Computed values

fluorinated w-ZnO(10-10), 11.9 F nm⁻², surface Zn atom (bonded to 2 O and F, and to I of the adsorbate; 1.1 Å below the adsorbate-free surface's top heavy atom) beside reacted SiH2I2 (split into FH2ISi (with F from the slab, with no bond to the surface) and I (on Zn)), surface concentration Γ = 0.75 nm⁻² | r²SCAN+rVV10 (remark: the surface is metastable, as it has a lower form; other products may be lower) | d_min(Zn–O) 1.90 angstrom | d_max(Zn–O) 2.08 angstrom | internuclear distance of the zinc-fluorine bond 1.94 angstrom | d(Zn–I_ads) 2.58 angstrom